Task: estimate the optB88-vdW on rev-vdW-DF2 geometries result for an ordered monolayer of the alkyne C14H26 (Si-H* + R-C≡CH → Si-CH=CHR*, R = dodecyl) on Si(111), with one H on each top Si atom (remark: not checked against measurements; a small difference, which magnifies errors).
Answer: reaction energy per added molecule (on going from 3.13 to 3.91 per nm², negative if favourable) -3.9 eV and reaction energy per added molecule (on going from 3.91 to 5.21 per nm², negative if favourable) -1.2 eV

Task: estimate the BEEF-vdW on rev-vdW-DF2 geometries result for an ordered monolayer of the amine C18H39N (R-NH2 → RNH2*, R = octadecyl) on W(110) (clean surface) (remark: not checked against measurements; a small difference, which magnifies errors).
Answer: reaction energy per added molecule (on going from 3.54 to 4.04 per nm², negative if favourable) -0.6 eV and reaction energy per added molecule (on going from 4.04 to 4.72 per nm², negative if favourable) -3.6 eV